Simulation summary

BiNa3S4 (I-42m) by HSE06 -> electron effective mass 0.63 m_e
Cd2HgS2Te (Imm2) by revTPSS (remark: doubtful: the gap is so narrow that the bands may be inverted) -> electron effective mass 0.05 m_e
BaPb2SnTe4 (P4/mmm) by optB88-vdW -> electron effective mass 0.14 m_e
AgBiBr3Cl3Fr2 (Fmm2) by GAM -> electron effective mass 0.35 m_e
BaO3 (Aea2) by vdW-DF3-opt2 -> electron effective mass 1.37 m_e
Al3BN2P2 (Cm) by HSE03 -> electron effective mass 0.56 m_e
Ca2O3Sr (Immm) by AK13 -> electron effective mass 0.82 m_e
Al3AsP2 (I-4m2) by PBEsol (remark: doubtful) -> electron effective mass 0.32 m_e
Sn4Se3S5 (Cm) by rVV10 -> electron effective mass 0.37 m_e
C6PbSi5 (Pmm2) by HISS (remark: doubtful) -> electron effective mass 0.29 m_e
Al2RhS6Sc (R-3) by vdW-DF2 -> electron effective mass 1.27 m_e
Cl6FrRbTi (F-43m) by r2SCAN+D3(BJ)-ATM (remark: doubtful) -> electron effective mass 2.80 m_e
MgO6RuSi2 (C2/m) by MVS (remark: doubtful) -> electron effective mass 2.67 m_e
KCdYF6 (P312) by r2SCAN+D3(BJ)-ATM+SOC -> electron effective mass 0.65 m_e
F6HgMgRb2 (Fm-3m) by mBEEF -> electron effective mass 0.68 m_e
Ga2In2SSe3 (Cm) by r2SCAN+D3(BJ)-ATM+SOC -> electron effective mass 0.18 m_e
Br6K3Lu (C2/m) by PBEsol -> electron effective mass 0.37 m_e
Al4HgSSb4 (R3m) by WC -> electron effective mass 0.09 m_e
InLaSe2 (Pmn2_1) by LAK -> electron effective mass 0.92 m_e
barium hexafluoronickelate(IV) (R-3) by r²SCAN -> electron effective mass 2.85 m_e
CuGe3NiO8 (Cm) by r²SCAN (remark: doubtful) -> electron effective mass 5.15 m_e
AlAuTi (F-43m) by r²SCAN -> electron effective mass 0.73 m_e
CaCdOTe (P6_3mc) by HSE06 -> electron effective mass 0.23 m_e
HfMgN4TiZn (P2/m) by r²SCAN (remark: doubtful) -> electron effective mass 0.55 m_e